DFT results

AM05 gives tetragonal Ti₂Cu₃ (P4/nmm, tetragonal) (under biaxial strain of +3.6% in the (001) plane) a total magnetic moment per atom of 0.05 μ_B/atom. TM gives orthorhombic MgFePdPt (Pmma, orthorhombic) (Pmma configuration, 75% heteroatomic pairs) a total magnetic moment per atom of 0.88 μ_B/atom.